First-principles data

Crystal, Symmetry, System, Method, Remark, Result, experiment
Fe5Pt6Al, Cmmm, -, DFT (r2SCAN), -, density 14.62 g cm⁻³; ΔE vs. competing phases 6 meV/atom; E_coh 5.55 eV atom⁻¹; DOS at the Fermi level 0.53 per eV per atom, -
CoCu, "R-3m, rhombohedral", -, DFT (r2SCAN), the magnetic order is undecided, max. atomic moment 1.90 μB; volume magnetization μ_0M 0.00 T; absolute spin polarisation at the Fermi level 0.00 %; FM stabilisation energy against the most favourable competing order -3 meV per magnetic atom, -
pyrochlore Y2Ru2O7(110) surface, -, -, RPBE, -, OOH adsorption energy (RPBE) 3.29 eV, -
BiSbS3, Pnma, -, hybrid DFT (HSE06), -, calculated E_g 1.9 eV, -
BiZr2NbO8, "P-1, triclinic", -, hybrid DFT (HSE06), -, calculated minimum vertical gap between the valence and conduction bands 4.18 eV, -
spinel ZnIn2O4, "Fd-3m, cubic", -, evGW0, -, calculated E_g 3.5 eV, -
Ni7PtSi8, P-1, interstitial C, DFT (r2SCAN), -, C–host binding energy for a single guest atom -2.84 eV; relaxation volume of one C interstitial 8.3 Å^3; M_tot(host cell + one C atom) − M_tot(host cell) 0.00 μB, -
PbPt2O6, "P-31m, trigonal", -, DFT (r2SCAN), -, bulk modulus K 113 GPa, -
Ca4In2N(112) surface, "I4_1/amd, tetragonal", -, DFT (r2SCAN), -, work function Φ 2.7 eV, -
Sc15Mo8ReO48, "Fmm2, orthorhombic", -, DFT (r2SCAN), -, V/N 12 Å^3/atom, -
CuTa2Te4, "C2/m, monoclinic", -, DFT (r2SCAN), -, net spin moment 0.0 μ_B/atom, -
Fe6Co, "R-3m, rhombohedral", -, DFT (r2SCAN), -, density 8.13 g cm⁻³; ΔE vs. competing phases 7 meV/atom; E_coh 4.74 eV atom⁻¹; DOS at the Fermi level 0.59 per eV per atom, -
MgZr3Zn4(001) surface, "I4/mmm, tetragonal", -, the study of adsorption in HSE06+D4 (starting from r²SCAN's structures), on one of two sides that nearly tie, "H* adsorption energy ΔE_ads (hybrid DFT, HSE06+D4) -0.72 eV; HSE06+D4 adsorption energy difference (H minus S) 2.73 eV", -
K8Ag8Bi7RhCl40, P-1, -, HSEsol, -, net spin moment 0.0 μ_B/atom, -
Hf8Zr4CN7, R3m, no spin, DFT (r2SCAN), -, density 11.13 g cm⁻³; E_coh 7.27 eV atom⁻¹; DOS at the Fermi level 0.333 per eV per atom, -
Pt4Cu3Si, I4/mmm, -, DFT (r2SCAN), -, net spin moment 0.0 μ_B/atom, -
CuAu-I GaAlAs2, -, -, r²SCAN+rVV10, -, elongation ratio of the Wulff shape 1; equilibrium crystal shape (ECS) flatness 1.013; Wulff area fraction of the main facet family 62 %; weighted surface energy of the Wulff shape 0.93 J/m2; 5 nm particle formation energy -0.348 eV atom⁻¹; equilibrium morphology sphericity 0.92, -
Sc4P3Te, "R-3m, rhombohedral", -, r²SCAN+rVV10, -, bulk modulus K 94 GPa, -
Mg2NiIrO6, "R3, rhombohedral", -, DFT (r2SCAN), -, shear modulus μ 85 GPa; elastic modulus 217 GPa, -
Li8SnO6, R-3, -, hybrid DFT (HSE06), -, net spin moment 0.0 μ_B/atom, -
In31PSe32S16, "Cm, monoclinic", -, HSEsol, -, V/N 33 Å^3/atom, -
rock-salt SrO, "Fm-3m, cubic", "gap: HSE06, wavelength: 589, thickness: 500", "an independent-particle absorption spectrum (r²SCAN, shifted to HSE06's gap)", -, calculated absorption onset offset E_onset − E_g 0.09 eV; n at 589 nm 1.86; 589 nm birefringence 0.000, refractive index 1.87 (average index)
BeSiAsP(221) surface, "Cc, monoclinic", -, r²SCAN+rVV10, -, surface energy per unit area 1.3 J/m2, -
Cu2Al2SeS3, "C2, monoclinic", -, a fit to the RPA's screening (on r²SCAN's bands), -, inverse screening length 1.27 Å⁻¹, -